WC predicts that high-temperature tetragonal niobyl phosphate has an electron band mass of 1.82 m_0.